Q: What does DFT-PBEsol give for aluminum diffusion along the Σ11 (332)[1-10] symmetric tilt grain boundary in face-centered cubic copper (remark: the same calculation in r2SCAN missed its lab check)?
A: The energy of substitutional Al relative to the lowest-energy Al configuration there is 0.00 eV, the energy difference between the substitutional Al–vacancy pair on Cu sites and the most stable state of Al there is 0.50 eV and the Al interstitial(cy) energy relative to the Al ground-state configuration there is 0.80 eV.

Q: What does DFT-PBEsol give for Al diffusion along the Σ9 (221)[1-10] symmetric tilt grain boundary in fcc Ir (remark: the same calculation in r2SCAN missed its lab check)?
A: The energy of substitutional Al relative to the lowest-energy Al configuration there is 0.00 eV, the energy difference between the substitutional Al–vacancy pair on Ir sites and the most stable state of Al there is 1.31 eV and the Al interstitial(cy) energy relative to the Al ground-state configuration there is 1.26 eV.